Calculated properties

Compound; Space group; System; Method; Result
Ba4SnPbO8; Cmmm; -; DFT-PBE; "mean electronic relative permittivity 4.748; long-wavelength refractive index (mean over directions) 2.179"
TaWTe4; P-6m2; -; MS2; density of states within about 0.4 eV of the Fermi level 0.435 states/eV per atom
CaMoO4; I41/a; (0 0 1) slab, film thickness 5.5 Å; DFT (LDA); electron affinity 3.9 eV
rock-salt NaF; Fm-3m; (001) surface, 11.7 Å film; DFT-PBE; "mean distance to the nearest neighbour 2.343 Å; distance between the film's outermost nuclei 9.428 Å; shortest distance between two atoms 2.335 Å"